Simulation summary

Q: What does HSE06 give for a F(i)-Au(Si) pair in diamond cubic Si (Fd-3m) (charge -1, spin 1/2, about Cs symmetry, nucleus: Au with 3 Si at 2.34 to 2.43 Å and 1 F at 2.47 Å, part of the defect, 2.43 Å from the atom with the most spin) (remark: transition-metal guests' couplings missed their lab check; sensitive to the k-mesh; the orbital term is left out, and may be large)?
A: The principal ¹⁹⁷Au hyperfine value (smallest in size) is -9.58 MHz, the principal ¹⁹⁷Au hyperfine value (middle in size) is -61.9 MHz, the principal ¹⁹⁷Au hyperfine value (largest in size) is -67.8 MHz and the core-polarization part of the isotropic ¹⁹⁷Au hyperfine coupling is -3.98 MHz.